First-principles data

bare RuAl(110) surface, Si atom (in H4NSi3; bonded to H and N, and to 2 Ru and 2 Al of the surface) of reacted trisilylamine (split into H4NSi3 (on Al and Ru) and 5 × H (on Ru)), 1.00 nm⁻² coverage / r2SCAN+rVV10 (remark: other products may be lower) / silicon–hydrogen bond length 1.49 Å / silicon–nitrogen bond length 1.77 Å / shortest Si–Ru_surf bond distance 2.48 Å / d_max(Si–Ru_surf) 2.66 Å / shortest Si–Al_surf bond distance 2.53 Å / d_max(Si–Al_surf) 2.55 Å
a-Al2O3 (7.2 OH/nm²), Si atom (bonded to H and 3 Cl, and to O of the surface) of intact adsorbed SiHCl3, 0.90 nm⁻² coverage / r2SCAN+rVV10 (remark: one small patch, and a learned potential made the glass; the surface is metastable, as it has a lower form; at best metastable, as a reacted form is lower; a bond of the surface opens) / silicon–hydrogen bond length 1.47 Å / shortest Si-Cl bond distance 2.06 Å / distance from Si to its farthest bonded Cl neighbor 2.28 Å / length of the Si-O bond to the substrate 1.85 Å / vertical position with respect to the top non-H surface atom prior to adsorption 0.2 Å
Si(111), with one H on each top Si atom, surface Si atom (bonded to H and 3 Si, and to Mo of the adsorbate; level with the adsorbate-free surface's top heavy atom) beside reacted MoO2Cl2 (split into Cl2MoO (on H and Si) and O (on Si)), coverage 0.87 per nm² / r2SCAN+rVV10 (remark: other products may be lower) / silicon–hydrogen bond length 1.69 Å / smallest bonded Si–Si distance 2.31 Å / longest Si–Si bond length 2.36 Å / Si–Mo(ads) bond length 2.61 Å
β-Si3N4(0001) surface with 6.0 NH2 and 6.0 NH groups per nm², Si atom (in C2H9N2Si; bonded to H and 2 N, and to N of the surface) of the adsorbed product of the step N-SiH(NMe2)2* + NH3 → N-SiH(NH2)(NMe2)* + HNMe2 (earlier: SiH(NMe2)3 binds at N-H and loses NMe2 as HNMe2), 0.67 nm⁻² coverage / r2SCAN+rVV10 (remark: the product may have lower forms) / silicon–hydrogen bond length 1.49 Å / shortest Si-N bond distance 1.71 Å / distance from Si to its farthest bonded N neighbor 1.72 Å / length of the Si-N bond to the substrate 1.71 Å / vertical position with respect to the top non-H surface atom prior to adsorption 1.6 Å
bare (010) surface of NiSi (space group Pnma, b < a and b < c), surface Si atom (bonded to H, 4 Ni and Si; 0.1 Å above the adsorbate-free surface's top heavy atom; one of 2 alike) beside reacted H2Se (split into Se (on Ni and Si) and 2 × H (on Si)), 0.89 nm⁻² coverage / r2SCAN+rVV10 (remark: the thin slab distorts; the surface is metastable, as it has a lower form; other products may be lower) / silicon–hydrogen bond length 1.50 Å / shortest Si-Ni bond distance 2.28 Å / distance from Si to its farthest bonded Ni neighbor 2.45 Å / Si–Si bond length 2.47 Å
bare TiN(100) surface, Si atom (bonded to 2 H, and to Ti of the surface) of intact adsorbed SiH2I2, 0.86 nm⁻² coverage / r2SCAN+rVV10 (remark: partly dissociated, with a bond stretched by over 18%) / silicon–hydrogen bond length 1.49 Å / length of the Si-Ti bond to the substrate 2.66 Å / vertical position with respect to the top non-H surface atom prior to adsorption 2.6 Å
α-cristobalite SiO2(101) surface with 4.9 single silanol groups per nm², Si atom (in C4H12NSi; bonded to 2 H and N, and to O of the surface) of the adsorbed product of the step O-H* + SiH2(NEt2)2 → O-SiH2(NEt2)* + HNEt2, 0.61 nm⁻² coverage / r2SCAN+rVV10 (remark: the product may have lower forms) / silicon–hydrogen bond length 1.48 Å / silicon–nitrogen bond length 1.75 Å / length of the Si-O bond to the substrate 1.63 Å / vertical position with respect to the top non-H surface atom prior to adsorption 1.6 Å
Si0.5Ge0.5(100)-(2×1), with one H on each dimer atom, surface Si atom (bonded to H and 2 Si, and to C of the adsorbate; 0.1 Å below the adsorbate-free surface's top heavy atom) beside reacted InMe3 (split into CH3In (on Ge) and 2 × CH3 (on Si)), coverage 0.82 per nm² / r2SCAN+rVV10 (remark: one random arrangement of the alloy; other products may be lower) / silicon–hydrogen bond length 1.49 Å / smallest bonded Si–Si distance 2.33 Å / longest Si–Si bond length 2.38 Å / Si–C(ads) bond length 1.90 Å
clean Ge(100)-p(2×2) surface with asymmetric dimers, Si atom (in Cl2HSi; bonded to H and 2 Cl, and to Ge of the surface) of reacted SiHCl3 (split into Cl2HSi (on Ge) and Cl (on Ge)), 0.78 nm⁻² coverage / r2SCAN+rVV10 (remark: other products may be lower) / silicon–hydrogen bond length 1.48 Å / shortest Si-Cl bond distance 2.06 Å / distance from Si to its farthest bonded Cl neighbor 2.07 Å / length of the Si-Ge bond to the substrate 2.36 Å / vertical position with respect to the top non-H surface atom prior to adsorption 1.7 Å